Calculated properties

PBE0-D3(BJ)//ωB97X-D3(BJ) run on gaseous SiEt3, name: triethylsilicon (remark: this method's mean absolute error is over its lab check's limit) finished: adiabatic electron affinity (EA_a) = 0.85 eV
HSE run on InGaZnO4 (P2/m), Os_Ga, no cation disorder, net spin moment per supercell 2 μB in charge state +1 and 3 μB in charge state 0 (remark: a lower electronic state was found; such values missed their lab check) finished: Franck–Condon energy EFC in final charge state +1, from the ground-state geometry of initial charge state 0 = 1.26 eV, Huang–Rhys factor in charge state +1, starting from the geometry of charge state 0 = 30, ħΩ (charge +1, +1/0 configuration coordinate) = 39 meV, ħΩ (charge 0, +1/0 configuration coordinate) = 30 meV, PL FWHM (0 K, hole capture, initial charge 0) = 0.50 eV
PW6B95-D3(BJ)//ωB97X-D3(BJ) run on SiH2Cl2 + CH3OH → SiHCl2OCH3 + H2 (gas-phase protonolysis) (remark: the same calculation in ωB97M-V missed its lab check on activation energies) finished: singlet TS enthalpy relative to isolated reactants (T = 298 K) = 108.3 kJ/mol
r2SCAN+rVV10//rev-vdW-DF2 run on reaction Si(CH3)3(N(C(CH3)(NCH3))(CH3))* → Me-amd* + Si(CH3)3* on Cu(111), Me-amd: N,N'-dimethylacetamidinate (remark: not checked against measurements) finished: energy of reaction with all species adsorbed separately = -0.22 eV
r²SCAN run on amorphous In-Ga-Zn oxide (In:Ga:Zn = 4:1:1), O atom (bonded to 4 In; 3.70 Å from the defect) at interstitial H (charge +1; as a hydroxyl; nearest metals Zn at 2.4 Å, In at 2.5 Å, In at 2.6 Å, In at 2.7 Å and In at 2.7 Å) (remark: such values missed their lab check; a learned potential made the glass) finished: ¹⁷O NMR quadrupolar coupling parameter C_Q = 1.94 MHz, electric field gradient asymmetry parameter = 0.75
PBE0-D3(BJ)/SMD//B3LYP-D4 with 12 explicit outer waters run on aqueous half-reaction [PtCl3(OH)(H2O)2] + 2 e⁻ ⇌ [PtCl3(OH)]²⁻ + 2 H2O (remark: the method's mean absolute error on like measurements is 0.19 V) finished: standard redox potential (vs. SHE) = 0.89 V
r2SCAN+rVV10 + spin-orbit coupling run on sulfur atom replacing tungsten in a free-standing 2H-WS2 monolayer (remark: such values missed their lab check) finished: trap level Et − Ev (0/1+) = -0.14 eV, trap depth Ec − Et (0/1+) = 1.85 eV, ε(+1/0) − E_vac = -5.86 eV, trap level Et − Ev (1-/0) = 1.25 eV, trap depth Ec − Et (1-/0) = 0.46 eV, ε(0/-1) − E_vac = -4.48 eV
r²SCAN run on amorphous In-Ga-Zn-O (In:Ga:Zn = 2:1:1), O vacancy (charge +1; the missing O was bonded to 3 In and 1 Ga; nearest metals In at 1.9 Å, In at 2.0 Å, Ga at 2.4 Å, In at 2.8 Å and Zn at 3.3 Å) (remark: not checked against measurements; a learned potential made the glass; it may ionize in a larger cell; this form is never the stable one in HSE06) finished: root-mean-square width of the entire electron spin resonance spectrum arising from indium, gallium and hydrogen hyperfine interactions = 406.3 mT, standard deviation σ of the entire In, Ga and H hyperfine pattern in ESR after removing the nucleus with the largest contribution = 39.9 mT, spin delocalization (participation ratio, fraction of the ~170-atom cell) = 0.051
scalar-relativistic MP2 run on free pair of neutral strontium and osmium atoms, collision treated classically, repulsive wall only, lowest state found, as a function of relative translational energy (remark: not checked against measurements; far from CCSD(T), as second order isn't enough) finished: σm at 100 eV = 4.84 Å², σm at 300 eV = 3.24 Å², σm at 1000 eV = 1.88 Å²
HSE06 on r2SCAN+rVV10 geometries run on wurtzite Al0.75Sc0.25N with 2.08% Ca and 2.08% Hf on the cation sublattice, σ = 0, Al34Sc12HfCaN48 SQS (one configuration), homogeneous P reversal, wurtzite → h-BN-like → inverted wurtzite (remark: not checked against measurements) finished: polarization switching barrier = 114.1 meV per formula unit
r²SCAN run on bare Al(111), recoil ejection of Al from the surface, kick along the outward normal to the Al atom, which has 9 Al-Al bonds to the surface and is outermost, 0.83 nm² cell at 0 K (remark: this method missed its lab check on differences between elements' cohesive energies) finished: rigid dissociation energy for loss of neutral Al (no atoms relaxed) = 4.20 eV
RPBE//rev-vdW-DF2 run on HBr surface species on an Al3Ta(110) slab with aluminum termination (remark: the same calculation in rev-vdW-DF2 missed its lab check) finished: ΔE_ads (negative for stable adsorption) = -0.03 eV